compound & symmetry & case & method & remark & surface energy σ [J m-2] \\
\hline
Li₂UN₂(112̄0) & P3̄m1, No. 164 & 5.2-Å-thick slab & r²SCAN+SOC & doubtful: it includes the strain energy of another functional's geometry & 1.30 \\